Calculated properties

| compound | symmetry | system | functional | remark | result |
|---|---|---|---|---|---|
| gaseous Mo(CO)2 | - | name: dicarbonylmolybdenum | ωB97M-V//ωB97X-D3(BJ) | a ground state's spin is unsure | Mo 4d contribution to the orbital from which the electron is removed in vertical ionisation 72 %; O 2p contribution to the orbital from which the electron is removed in vertical ionisation 16 %; C 2p contribution to the orbital from which the electron is removed in vertical ionisation 10 %; r_rms of the orbital vacated on vertical ionisation 1.6 angstrom |
| the reaction CF3C(O)O* → CF2C(O)O* + F* on Ir(111) | - | - | optB88-vdW//rev-vdW-DF2 | the same calculation in rev-vdW-DF2 missed its lab check; the barrier may be too low, as DFT didn't follow the whole path | forward barrier Ea,fwd, referenced to the adsorbed reactant 1.39 eV |
| amorphous Al2O3 with 7.2 OH/nm² | - | inhibitor layer of 1,3-diisopropylimidazol-2-ylidene (bound by IiPr → IiPr*), A = 1.11 nm² per cell | ωB97M-V//r2SCAN+rVV10 | r2SCAN+rVV10 missed its lab check on layers' densities and losses; one more molecule would fit; one patch of a glass that a learned potential made; the slab has a lower form | saturation coverage, until sites run out or further molecules gain over 0.5 eV less than the first 0.9 molecules per nm² |
| HF on an otherwise clean Cu(111) surface | - | non-dissociative adsorption, θ = 1.14 nm⁻² | vdW-DF2 | the same calculation in r2SCAN+rVV10 missed its lab check | ΔE_ads (negative means binding) -0.14 eV |
| amorphous In-Ga-O with In:Ga = 1:5 | - | O atom (bonded to 3 Ga at 1.84 to 1.97 Å), pristine, quenched model 2 | LAK on r2SCAN geometries | such values missed their lab check; a learned potential made the glass | C_Q (e²qQ/h) of ¹⁷O 4.68 MHz |
| reaction Ru(chd)(CO)3* → Ru(cyclo[CH2CHCHCHCHCH])(CO)3* + H* on Ru(0001) precovered with 7.5 CO per nm² | - | 1.59 nm² cell, chd: 1,3-cyclohexadiene | optB88-vdW//rev-vdW-DF2 | the same calculation in rev-vdW-DF2 missed its lab check on clean surfaces' barriers; the barrier may be too high, as the path starts above the reactants' lowest state | forward barrier Ea,fwd, referenced to the adsorbed reactant 1.53 eV; reverse barrier referenced to the products adsorbed separately 1.34 eV; transition-state energy referenced to the vapor-phase reactant -1.50 eV |
| In-Ga-Zn oxide (amorphous, 4:2:3 metal atomic ratio) | - | O atom (bonded to 1 In and 2 Ga at 1.86 to 2.15 Å), pristine, quenched model 2 | LAK on r2SCAN geometries | such values missed their lab check; a learned potential made the glass | C_Q (e²qQ/h) of ¹⁷O 5.00 MHz |
| V(NEtMe)4 adsorbed on α-cristobalite SiO2(101) with 4.9 single silanols per nm² | - | non-dissociative adsorption, θ = 0.61 nm⁻² | r2SCAN+rVV10 | - | shortest hydrogen bond donated by surface O-H groups, H···N distance 1.61 angstrom; largest Δd(V-N) on adsorption 0.060 angstrom; largest Δd(C-N) on adsorption 0.020 angstrom |
| one Cd atom on a free-standing trigonal-prismatic (1H) TaS2 monolayer missing one S atom from its upper face | - | - | r2SCAN+rVV10 on rev-vdW-DF2 geometries | not checked against measurements; noisy, as this method makes the sheet falsely magnetic | penetration barrier from above, relative to the landing site 4.00 eV; activation energy for passing through the sheet from below, starting from the landing site 4.00 eV |
| Pt on Ta's site in amorphous TaN | - | mean over sites | DFT (r2SCAN) | not checked against measurements; a learned potential made the glass; some hops don't start from their lowest state; some hops end in hardly any well; sites were chosen for an easy hop of the host's atom | vacancy-mediated migration barrier into an adjacent Ta vacancy 0.73 eV |
| beta-silicon nitride | - | N_Si defect, charge +1, atom: N with 4 N at 1.51 to 1.54 Å, part of the defect | PBEsol ΔSCF on r2SCAN geometries | such values missed their lab check; less sure, as charge may have moved towards the hole | N 1s core-level binding energy shift relative to the average over N sites in the perfect crystal 7.96 eV |
| gaseous TiF(OH)3⁺ | - | doublet, cation of: fluorotrihydroxotitanium | ωB97X-D3(BJ) | - | Ti–F distance 1.730 angstrom; distance from the Ti centre to the nearest ligand O atom 1.725 angstrom; longest center-to-ligand Ti–O distance 2.108 angstrom; smallest fluorine–titanium–oxygen angle 104 °; θ_max(F–Ti–O) 114 °; θ_min(O–Ti–O) 101 ° |
| dihafnium silicide | I4/mcm, no. 140 | Hf_Si defect | PBEsol + dilute-defect thermodynamics | not checked against measurements | effective defect formation energy E_f,eff from the local Arrhenius slope of concentration at 300 °C, stoichiometric compound 3.44 eV; Arrhenius formation energy at 300 °C in Hf-rich material (0.2 at.% excess Hf) 0.00 eV; Arrhenius formation energy at 300 °C in Si-rich material (0.2 at.% excess Si) 6.03 eV |
| H2S on the bare p(2×2)-reconstructed Si(100) surface with buckled dimers | - | non-dissociative adsorption, θ = 0.85 nm⁻² | CCSD(T)-corrected RPA+rSE//r2SCAN+rVV10 | this method missed its lab check; at best metastable, as a reacted form is lower in r2SCAN+rVV10 | ΔE_ads (negative means binding) -0.90 eV |
| single Si vacancy at the Si-terminated (021) surface of C49 ZrSi2 | - | without surface reconstruction | DFT-PBEsol | the same calculation in r2SCAN missed its lab check on pure metals' adatoms; another, rearranged cut of this plane is lower; this ideal face wouldn't be stable in equilibrium | migration barrier parallel to [100] 0.97 eV; activation energy for diffusion along [100] (formation + migration), stoichiometric crystal at 300 °C 1.48 eV; diffusion barrier along [100] measured from the lowest-energy metastable state on the pathway 0.81 eV; migration barrier perpendicular to [100] 1.95 eV; activation energy for diffusion perpendicular to [100] (formation + migration), stoichiometric crystal at 300 °C 2.46 eV |
| bare C54 TiSi2(001) surface | - | reaction Hf(NMe2)4 → Hf(NMe2)3* + NMe2* (Hf(NMe2)4 = tetrakis(dimethylamido)hafnium) at a full inhibitor layer of trimethoxy(propyl)silane (bound by Si(nPr)(OMe)3 → SiC5H13O2* + CH3O*; 1.3 per nm²), less one molecule per cell,, at a gas pressure of 10 Pa, in a 1.57 nm² simulation cell | transition-state theory on rev-vdW-DF2//r2SCAN+rVV10 | not checked against measurements; the slab has a lower form; with estimated vibrations | kB T² d ln k/dT for the reaction from the adsorbed state at 250 °C 0.68 eV; log10 of the first-order rate constant for reaction of the adsorbed species, in s⁻¹, at 250 °C 6.5; log10(k_−1/s⁻¹) for the reverse step at 250 °C 7.7; log10 of forward reaction events per site per second at 250 °C, disregarding the reverse reaction 4.1 |